With r²SCAN+rVV10, we obtain for BaLa₂O₂ (space group I4/mmm, no. 139) a zz component of the Ba electric-field-gradient tensor in its principal axis system of -5.53 ×10²¹ V/m², a barium electric field gradient (EFG) asymmetry parameter of 0.00, a magnitude of e²qQ/h at the Ba site of 31.5 MHz, a max. NQR freq. (Ba) of 15.8 MHz, a zz component of the La electric-field-gradient tensor in its principal axis system of 5.73 ×10²¹ V/m² and a lanthanum electric field gradient (EFG) asymmetry parameter of 0.00.
With r²SCAN+SOC, we obtain for Li5CrBr4Cl4 (space group Cmmm) an orbital moment μL of Cr for spins parallel to [0.05 1 0] of 0.020 μB and an orbital moment μL of Br for spins parallel to [0.05 1 0] of 0.004 μB.
Calculations on Pt₂Ga₂Bi (space group I4/mmm, no. 139) with r2SCAN yield a zz component of the Pt electric-field-gradient tensor in its principal axis system of -17.8 ×10²¹ V/m² and a platinum electric field gradient (EFG) asymmetry parameter of 0.00.
With r²SCAN+SOC, we obtain for MgFePt₆ (space group P4/mmm, no. 123) a magnetocrystalline anisotropy constant of 0.89 MJ/m³, an E_MAE of 0.66 meV per magnetic atom, a μ₀H_a of 4.8 T, a magnetic hardness parameter √(K/(μ₀M_s²)) of 2.26 and an upper limit of the energy product of 43 kJ/m³.
With r2SCAN, we obtain for the 193Ir Mössbauer spectrum of InIrO4 (space group I41md) an Ir Mössbauer ΔEQ of 5.27 mm/s, a zz component of the Ir electric-field-gradient tensor in its principal axis system of 33.9 ×10²¹ V/m² and an iridium electric field gradient (EFG) asymmetry parameter of 0.24.
With r²SCAN+SOC, we obtain for CrNiRhIr (space group Pmm2, no. 25) a m_orb(Rh) for M ∥ b of 0.048 μB, a m_orb(Ir) for M ∥ b of 0.109 μB and a local orbital moment on Ni for spin quantisation along the c axis of 0.046 μB.
Calculations on Li₆AgU₂N₆ (space group P-31c, no. 163) with r2SCAN yield a cohesive energy Ec of 4.37 eV/atom and a theoretical density of 7.03 g/cm³.
With r2SCAN, we obtain for BaUO4 (space group Pbcm) a hole-polaron mass m_pol of 9.6 m0.
Calculations on a zirconium–vacancy defect pair (ZrGa–VO) in monoclinic gallia with r2SCAN (remark: Zr_Ga–v_O(+3) is lower with its parts further apart) yield an Eb for (Zr_Ga–Va_O)³⁺ formed from Zr_Ga⁺ + Va_O²⁺ (positive means attraction) of -0.99 eV.
With r²SCAN+SOC, we obtain for CrRu₃P₂ (space group Pmc2₁, no. 26) a magnetocrystalline anisotropy constant of 0.40 MJ/m³ and an E_MAE of 0.20 meV per magnetic atom.
Calculations on recoil-free γ-ray resonance absorption by iridium-193 in IrGa (space group C2/m, no. 12) with r2SCAN yield an Ir Mössbauer ΔEQ of 0.51 mm/s, a zz component of the Ir electric-field-gradient tensor in its principal axis system of 3.28 ×10²¹ V/m² and an iridium electric field gradient (EFG) asymmetry parameter of 0.03.
With r²SCAN+rVV10 with HSE06 band edges, we obtain for fluorine substituting for tellurium (FTe) in Ba₂OTe (space group P4/nmm, no. 129) (under the most favorable growth conditions for the defect) a defect formation energy at mid-gap of -0.07 eV.